Calculated properties

When a (001)-oriented surface of Ca2SiS4 (Fddd) (film thickness 11.2 Å) is calculated with hybrid DFT (HSE06), the computed smallest direct gap is 3.795 eV.